{"compound": "ZrNb2C2", "space_group": "Immm", "method": "phonons alone in r²SCAN, at 300 K", "r2SCAN electron mean free path at room temperature [nm]": 10.4}
{"compound": "YHf2N2", "space_group": "R-3m", "method": "phonons alone in r²SCAN, at 300 K", "r2SCAN electron mean free path at room temperature [nm]": 6.0}
{"compound": "LaRh", "space_group": "P63/mmc", "method": "phonons alone in r²SCAN, at 300 K", "r2SCAN electron mean free path at room temperature [nm]": 13.9}